First-principles data

According to r²SCAN+D3(BJ), C18H16S2 (space group No. 14) (at 1.5 GPa) (remark: doubtful: two programs disagree under rVV10) has a change in volume of -8.821 %. At the B3LYP level, NaFeAlH6 (space group No. 149) shows a calculated band gap of 3.51 eV. According to PBEsol, Mg3Al2P4 (space group No. 15) (at 3 GPa) has an onset of strong absorption (10 per μm) of 2.563 eV, a reflectance at 589 nm of 35.02 %, a refractive index at 589 nm of 3.896, an extinction coefficient at 589 nm of 0.110, a refractive index at 193 nm of 1.183 and an extinction coefficient at 193 nm of 2.724. At the r2SCAN level, FeCoPt (space group P63/mmc) (at 1.5 GPa) shows a calculated band gap of 0.00 eV. At the PBEsol level, Cd2Hg2STe3 (space group P3m1) (remark: without LO-TO splitting) shows a highest zone-center phonon of 261 cm-1. According to r2SCAN, SrSi4O9 (space group C2) has an electron effective mass of 0.59 m_e. According to SevenNet-0 (machine-learned potential), Sn2Sb2O7 (space group No. 12) has a shear modulus (Hill average) of 46.33 GPa, a Young's modulus (Hill average) of 118.4 GPa, a Poisson's ratio (Hill average) of 0.278, a longitudinal speed of sound in a polycrystal of 4.804 km/s, a transverse speed of sound in a polycrystal of 2.664 km/s and an elastic Debye temperature of 369.1 K. According to r2SCAN, CdSnTe2 (space group No. 123) (on the lattice of PbSnTe2) has an elastic constant C13 of 12.80 GPa, an elastic constant C33 of 56.25 GPa, an elastic constant C44 of 16.74 GPa, a Poisson's ratio (Hill average) of 0.226, a longitudinal speed of sound in a polycrystal of 2.943 km/s and a transverse speed of sound in a polycrystal of 1.750 km/s.